First-principles data

crystal; symmetry; system; theory; remark; result
titanium disilicide (TiSi2); Fddd; Mo_{i} migration, lattice parameters a < b < c; optB86b-vdW on r²SCAN geometries; not checked against measurements; "barrier to long-range 3D migration 1.20 eV; dissolution energy of Mo at the rate-limiting saddle point (reference: bulk molybdenum) 3.90 eV; true interstitial energy above the ground-state configuration on a host lattice site 0.18 eV; migration barrier for purely interstitial diffusion, without occupying a host lattice site 1.03 eV"
gas-phase dissociative electron attachment e⁻ + MeSO3H → CH3SO2⁻ + OH; -; parent molecule: methanesulfonic acid; r²SCAN-D4//ωB97X-D3(BJ); not checked against measurements; thermochemical threshold at 0 K 1.34 eV
amorphous In-Zn oxide (In:Zn = 1:3); -; "O atom (bonded to 1 In and 3 Zn; 3.03 Å from the defect) at interstitial H (charge -1; as a hydroxyl; nearest metals Zn at 2.4 Å, Zn at 2.5 Å, Zn at 2.6 Å, Zn at 2.6 Å and Zn at 2.7 Å)"; r2SCAN meta-GGA; "such values missed their lab check; a learned potential made the glass; it may ionize in a larger cell; metals trap two of the electrons, and in HSE06 such forms are almost never as stable as charge +1; the sign means little, as η is near 1"; "oxygen-17 quadrupolar coupling C_Q -1.75 MHz; quadrupolar asymmetry parameter ηQ 0.91"
bare ruthenium(0001); -; "reaction [C5H14NSi]* + HfI4 → I* + [C5H14NSi]HfI3* at a full inhibitor layer of (dimethylamino)trimethylsilane (bound by SiMe3(NMe2) → SiC5H14N* + ½ H2; 1.9 per nm²), 1.57 nm² of surface per supercell"; optB88-vdW//r²SCAN+rVV10; not checked against measurements; adsorbed-product state energy with respect to the isolated reactants -0.83 eV
4-layer stack of H-MoTe2 in AbA BcB CbC BcB stacking; -; stacking listed bottom to top, anions in uppercase; r²SCAN+rVV10; not checked against measurements; "valence band maximum at the Γ point with respect to the top-surface vacuum level -4.991 eV; layer-projected weight of the valence band maximum (VBM) on layer 1 from the bottom 5 %; layer-projected weight of the valence band maximum (VBM) on layer 2 from the bottom 35 %; layer-projected weight of the valence band maximum (VBM) on layer 3 from the bottom 47 %; layer-projected weight of the valence band maximum (VBM) on layer 4 from the bottom 12 %; CBM at 0.60 of Γ→K vs. vacuum (top surface) -4.000 eV"
gas-phase reaction e + Pt(CO)2(PH3) → PH3⁺ + Pt(CO)2 + 2e; -; -; PBE0-D3(BJ)//ωB97X-D3(BJ); not checked against measurements; thermochemical threshold at 0 K 10.72 eV
low-density a-InGaZnO4 (ρ = 5.24 g/cm³); -; "O atom (bonded to 2 In and 1 Ga; 2.58 Å from the defect) at interstitial H (charge -1; as H on metal; nearest metals Ga at 1.6 Å, In at 2.0 Å, Ga at 2.9 Å, Ga at 3.1 Å and Ga at 3.1 Å)"; HSE06 on r²SCAN geometries; "such values missed their lab check; a learned potential made the glass; usually not the lowest form at this charge"; oxygen-17 quadrupolar coupling C_Q 5.59 MHz
amorphous In-Ga oxide (In:Ga = 1:1); -; "O atom (bonded to 1 In and 2 Ga; to 2 In and 2 Ga without the defect; 3.60 Å from the defect) at interstitial H (charge -1; as a hydroxyl; nearest metals Ga at 2.4 Å, In at 2.6 Å, In at 2.7 Å, Ga at 2.8 Å and Ga at 2.9 Å)"; HSE06 on r²SCAN geometries; "such values missed their lab check; a learned potential made the glass; the structure isn't a minimum in HSE06; metals trap two of the electrons, and in HSE06 such forms are almost never as stable as charge +1; includes a lasting rearrangement of the glass"; oxygen-17 quadrupolar coupling C_Q 5.23 MHz
silicon (Si); Fd-3m; Si recoil, primary knock-on atom with 4 bonds to Si, given 20.6 eV of kinetic energy along [0.72 1 0.27], 24° from head-on with a bonded neighbor, aimed 1.0 Å wide of the Si atom 2.1 Å ahead, one 144-atom simulation at 0 K; r2SCAN meta-GGA; not checked against measurements; maximum potential energy along the trajectory relative to the perfect crystal 17.72 eV
alpha-quartz silica; P3_221; As on the O site; r²SCAN with HSE06 band edges; "the carriers may be the host's own; a charge may not be stable; this method missed its lab check"; highest stable charge state 4 e
MoO2(NH3)Cl* rearrangement to MoO2(HCl)(NH2)* over Mo/N-terminated β-Mo2N(001); -; -; harmonic transition-state theory on RPBE//rev-vdW-DF2; only an estimate, as no saddle converged; "log10 of the rate constant of the forward reaction in s⁻¹ at 200 °C -1.0; log10 of the rate constant of the forward reaction in s⁻¹ at 300 °C 1.5; log10 of the rate constant of the forward reaction in s⁻¹ at 400 °C 3.3"
α-alumina; R-3c; Nb on the Al site, defects of charge +2 at 1×10²⁰ cm⁻³, 300 K, single-mode relaxation time approximation, no scattering by free electrons or holes; HSE06 (partly with r²SCAN force constants) + T-matrix and Boltzmann transport; "the same calculation in r2SCAN missed its lab check on dopants that give free carriers; the defect's scattering is probably a little low; may not be converged in the phonon mesh"; "cut-off frequency below which phonon modes account for 50% of the lattice heat conduction 4.0 THz; phonon mean free path Λ corresponding to a normalized cumulative thermal conductivity of 50% 44 nm"
AlMe3 adsorbed on Pt(111), with a quarter layer of O in fcc hollows (2×2); -; molecular adsorption, coverage 0.94 nm⁻²; vdW-DF2; "not checked against measurements; counts from the monomer, though the vapour can be largely dimers; at best metastable, as a reacted form is lower in r2SCAN+rVV10"; Ead (negative values indicate attraction to the surface) -0.57 eV
gas-phase dissociative ionization e⁻ + InCl3(NMe3) → InCl3⁺ + NMe3 + 2 e⁻; -; -; B2GP-PLYP-D3(BJ)//ωB97X-D3(BJ); not checked against measurements; thermochemical threshold at 0 K 12.67 eV
an extra Cu atom in amorphous SiOₓ with x = 1.75; -; mean over cells' lowest sites; r²SCAN+rVV10 on r²SCAN geometries; "not checked against measurements; the glass is a bond-switching model; charge or spin leaves the guest in some cells; inside a band"; (2+/+) thermodynamic transition level above the valence band edge -0.71 eV
SrCu2Ga; R-3m; no grain boundaries, completely diffuse surface scattering, orientation average; r²SCAN + a Boltzmann size-effect model; "not checked against measurements; its bulk resistivity comes from a calculation that missed its lab check"; "295 K resistivity of a square nanowire, 5 nm × 5 nm cross-section 90.7 μΩ cm; 295 K resistivity of a square nanowire, 10 nm × 10 nm cross-section 62.1 μΩ cm; 295 K resistivity of a square nanowire, 20 nm × 20 nm cross-section 47.5 μΩ cm; 295 K resistivity of a square nanowire, 50 nm × 50 nm cross-section 38.9 μΩ cm"